{"compound": "bare copper(111)", "system": "reaction triazole → C2H3N3* (with its ring open; triazole = 1,2,4-triazole), 0.88 nm² cell", "method": "optB88-vdW//r2SCAN+rVV10", "remark": "r2SCAN+rVV10 missed its lab check on barriers", "activation energy from the adsorbed state [eV]": 1.81, "TS energy relative to separated reactants [eV]": 1.01}